First-principles data

1. tetragonal RhCo2Ni (I4/mmm, no. 139): SevenNet-l3i5 (machine-learned potential) lowest q = 0 optical phonon frequency ν_opt (minus sign if imaginary) 143.2 1/cm
2. Nb4AlSiC2 (P-6m2): MACE-MPA-0 (machine-learned potential) lowest q = 0 optical phonon frequency ν_opt (minus sign if imaginary) 82.09 1/cm
3. ZrTa2Al4 (I4/mmm): PBEsol lowest q = 0 optical phonon frequency ν_opt (minus sign if imaginary) 105.3 1/cm
4. BaMgAu2Ga (I-4m2): PBEsol lowest q = 0 optical phonon frequency ν_opt (minus sign if imaginary) 59.46 1/cm
5. triclinic Ag5In2Sn2 (P-1, no. 2): PBEsol lowest q = 0 optical phonon frequency ν_opt (minus sign if imaginary) 17.65 1/cm
6. monoclinic InGa2AlSe6 (C2/c, no. 15): PBEsol lowest q = 0 optical phonon frequency ν_opt (minus sign if imaginary) -36.50 1/cm
7. tetragonal CoPt2Pd (P4/mmm, no. 123): EAM (force field) lowest q = 0 optical phonon frequency ν_opt (minus sign if imaginary) 77.98 1/cm
8. Ca2AgIn (Pmma): PBEsol lowest q = 0 optical phonon frequency ν_opt (minus sign if imaginary) 26.32 1/cm
9. tetragonal Ti4Pd4Au3 (I4/mmm, no. 139): EAM (force field) (remark: doubtful: it relaxed to a cell whose proportions differ from the given one's by over 8%) lowest q = 0 optical phonon frequency ν_opt (minus sign if imaginary) 44.70 1/cm
10. tetragonal Ir2CoNi (I-4m2, no. 119): MACE-MPA-0 (machine-learned potential) lowest q = 0 optical phonon frequency ν_opt (minus sign if imaginary) 122.2 1/cm
11. hexagonal La6RhSn2 (P-62m, no. 189): PBEsol lowest q = 0 optical phonon frequency ν_opt (minus sign if imaginary) 33.78 1/cm
12. Zr4Ta2C5 (C2/m): PBEsol lowest q = 0 optical phonon frequency ν_opt (minus sign if imaginary) 154.4 1/cm
13. trigonal Zr4Sn2CN (P-3m1, no. 164): PBEsol lowest q = 0 optical phonon frequency ν_opt (minus sign if imaginary) 68.06 1/cm
14. monoclinic Sr2ZrSnO6 (P2_1/c, no. 14): rigid-ion Morse (force field) lowest q = 0 optical phonon frequency ν_opt (minus sign if imaginary) 82.96 1/cm
15. NiCuZnAl (P4mm): PBEsol lowest q = 0 optical phonon frequency ν_opt (minus sign if imaginary) 158.1 1/cm
16. tetragonal Sc2MoMn (P4mm, no. 99): PBEsol lowest q = 0 optical phonon frequency ν_opt (minus sign if imaginary) 115.6 1/cm